Zn4AlGaO7 (P63/mmc), -3% biaxial strain in the (0001) plane by CHGNet 0.3.0+D3(BJ) (machine-learned potential) -> volume 10.8 Å3/atom
LaAg2O4 (I41/a, no. 88) by r²SCAN -> volume 13.8 Å3/atom